When a sheet of MgV2O2F8 in C2/m (3 layers) is calculated with r2SCAN+D3(BJ), the cleavage energy is 0.17 J/m2.